Computed values

crystal	space group	case	method	remark	result	measured
TaNbRu$_2$	P4/mmm	+3% isotropic strain within the (100) plane	PET-OMat-S (machine-learned potential)	-	volume per atom 17 Å3/atom	-
HfGe$_2$SiO$_8$	C222	-	MACE-MPA-0 (machine-learned potential)	-	K$_0$ 170 GPa	-
rutile TiO$_2$	-	-	GW (G₀W₀@PBE)	-	computed electronic band gap 3.2 eV	band gap = 3.03 eV (rutile, bulk)
TiSi2GeO8	P-1	at 8 GPa	r²SCAN	doubtful	electron band mass 2.29 mₑ	-
CuInTe$_2$	C2/m	-0.5% isotropic strain within the (100) plane	GGA-PBE	-	near-Fermi-level density of states (DOS, window half-width ≈ 0.2 eV) 0.656 states/eV per atom; Fermi-surface average of v$_F$ 5.776 10⁵ m/s; total energy per atom referenced to zero strain 0.387 meV/atom; average in-plane stress (σ$_{xx}$ + σ$_{yy}$)/2 (tensile > 0) -0.353 GPa	-
AsPN2F4	Cm	-	PET-MAD-S 1.6+D3(BJ) (machine-learned potential)	without LO-TO splitting	highest-frequency Γ mode without LO–TO splitting 1222 cm⁻¹	-
TiCu	P$\bar{6}$m2	-	GGA-PBEsol	without LO-TO splitting	highest-frequency Γ mode without LO–TO splitting 253 cm⁻¹	-
Zr$_3$Si$_3$N$_8$	C2	-	PET-OMAD-S+D3(BJ) (machine-learned potential)	-	formation energy -1.3 eV/atom	-
Ga4As2NSb	Pm	-	GGA-PBE	-	computed electronic band gap 0.0 eV	-
TaWC2	P4/mmm	-	PET-OMat-S (machine-learned potential)	-	volume per atom 11 Å3/atom	-
SnGe$_2$Si$_3$N$_8$	Pm	-1% uniaxial deformation along [100]	GGA-PBEsol	-	largest Sn–ligand distance in the first coordination shell 2.034 Å; mean transverse strain ε$_{trans}$ 0.276 %	-
Sn$_3$SiC$_2$	P3m1	external pressure of 2 GPa	LDA	-	volume per atom 17 Å3/atom	-